First-principles data

| crystal | space group | method | result |
|---|---|---|---|
| Li2CuMgF6 | P1, No. 1 | r2SCAN | saturation magnetisation μ_0M_s 0.12 T |
| ScAg2Zn | I-4m2, No. 119 | r2SCAN | CIELAB lightness L* 78; color coordinate a* 2; CIE b* 11; CIELAB chroma 11 |
| Hf2Cd | I4/mmm | r2SCAN | theoretical Eg 0.00 eV |
| La2Zn3Ge6 | Cmcm, No. 63 | r2SCAN | G-modulus 51.2 GPa; Young's modulus E 126 GPa; Poisson's ratio σ 0.23; mass per unit volume 6.73 g/cm3; K 78.0 GPa; universal elastic anisotropy index 0.08 |
| Sr2Ni2In | Immm, No. 71 | r2SCAN | mean Bader charge on strontium atoms 1.23 e; mean Bader charge on nickel atoms -0.89 e; mean Bader charge on indium atoms -0.67 e |
| CoNiGa2 | P4/mmm | r2SCAN | product of resistivity and electron mean free path along the least favourable axis 11.6 ×10⁻¹⁶ Ω m²; degree of spin polarization of the current 48 % |
| Ba3Bi4 | Cmcm | r2SCAN+rVV10 | absorption cross section per particle volume (C_abs/V) for a small sphere immersed in water, 400 to 700 nm 17 μm²/μm³; absorption cross section per particle volume (C_abs/V) for a small sphere immersed in water, 700 to 1350 nm 4.9 μm²/μm³ |
| CsCeBr4 | Cmcm | HSE06 | theoretical Eg 4.70 eV |
| WCl6 | R-3 | r2SCAN+rVV10 | electron band mass 1.70 m0 |
| RbBiP2S6 | P21, No. 4 | r2SCAN shifted to the HSE06 gap + SOC | long-wavelength refractive index 2.54; high-frequency dielectric constant ε∞ 6.43; refractive index n (λ = 589 nm) 2.81; Δn(λ → ∞) 0.063; birefringence at a wavelength of 589 nm 0.073; direct absorption edge (α = 1 μm⁻¹) 2.55 eV |
| Sr3NiAs2 | Pnma | r2SCAN+rVV10 | N_4d(EF) of Sr in states/(eV·Sr atom) 0.059; N_3d(EF) of Ni in states/(eV·Ni atom) 0.15; N_4s(EF) of As in states/(eV·As atom) 0.002; N_4p(EF) of As in states/(eV·As atom) 0.039 |
| Mg3Cu4Al2 | C2/m, No. 12 | r2SCAN | N_3d(EF) of Cu in states/(eV·Cu atom) 0.067; N_3p(EF) of Al in states/(eV·Al atom) 0.39 |